Within PBEsol, a two-dimensional (2D) nanosheet of RhMn3Te8 (R-3m) (number of layers: 1) (remark: doubtful) is found to have a DOS spin polarization near EF of 30.81 %.

A neutral Al-on-Pt antisite (site 2 of 3) in Y2Pt4Al3Ge (P-4m2) (30-atom cell) was studied in r2SCAN, where its mean radial displacement of the defect's first coordination shell (positive outward) equals 0.087 Å and its maximum change in position of a host atom equals 0.122 Å.

Within LDA, the (11-20) facet of IrCo2Ni (P-6m2) (film 3.9 angstroms in thickness) is found to have a calculated band gap Eg of 0.00 eV.

NpAl4 (Imma) was studied in r2SCAN (remark: not the ground state), where its density of states N(E) averaged over approximately EF ± 0.4 eV equals 0.522 states/eV per atom, its DOS spin polarization near EF equals 26.69 % and its largest local magnetic moment (spin contribution) equals 3.702 μ_B.

Within r2SCAN-L, a neutral Ni vacancy defect (v_Ni) in Hf2RhNiCu2Al2 (P-4m2) (relative to the pure elements, supercell of 32 atoms) (remark: doubtful: it includes the strain energy of another functional's geometry) is found to have a ΔEf of 1.66 eV.

Within PBEsol, a neutral Cu vacancy in Sr3Rh2Cu (R-3c) (24-atom cell) is found to have a density of states N(E) averaged over approximately EF ± 0.4 eV of 0.674 states/eV per atom.

The (1 0 0) facet of Fe5Ga (Cmmm) (film 7.8 angstroms in thickness) was studied in r2SCAN, where its density of states N(E) averaged over approximately EF ± 0.2 eV equals 0.603 states/eV per atom, its DOS spin polarization near EF equals -43.54 % and its largest local magnetic moment (spin contribution) equals 3.040 μ_B.

A substitutional In impurity at the Pd site (In_Pd) in ScPdNiSi3 (C2/m) (sublattice concentration 1/8) was studied in r2SCAN, where its density of states N(E) averaged over approximately EF ± 0.4 eV equals 0.348 states/eV per atom.